Computed values

Y12Ni5Al2 (space group Imm2)
functional: r2SCAN
formation energy: -0.29 eV/atom

CsRbNaAs7 (space group P1)
functional: HSE06
computed band gap: 1.85 eV

Cs3V2Cl9 (space group P-3m1), double counting: following, kelvin: 600
functional: PBEsol+DMFT at 600 K, paramagnetic
gap of the paramagnet by DMFT: 0.7 eV
paramagnet's largest lasting local moment along one axis by DMFT: 2.0 μB
largest instantaneous local moment along one axis by DMFT: 2.24 μB

As2O2Cl6 (space group C2/m)
functional: r²SCAN+D4
computed least direct gap: 2.79 eV